PBEsol on HSE06 geometries run on monoclinic HfO2 in P21/c, S on O's site next to Sn on Hf's site, charge +1, spin 1/2, on the O site with 3 Hf at a mean 2.08 Å, about C1 symmetry, nucleus: Hf with 6 O at 2.03 to 2.23 Å and 1 S at 2.82 Å, 2.82 Å from the atom with the most spin (remark: this charge is never the stable one) finished: net spin on the atom (in its Voronoi cell) = 0.033 electrons